Calculated properties

Compound	Case	Theory	Remark	Mean ICOHP in the starting surface of the germanium–germanium back bonds that remain intact, surface Ge subsequently bonded to 1 added O [eV]	Back-bond strength as mean ICOHP after modification, intact Ge–Ge bonds of surface Ge bonded to 1 added O [eV]
initially bare Ge(100), with buckled dimers (p(2×2)), after adsorbing 0.8 O per nm²	1.28 nm² cell	r2SCAN+rVV10	a rebuilt layer, which a real surface needn't reach; from a provisional projection	-4.96	-4.77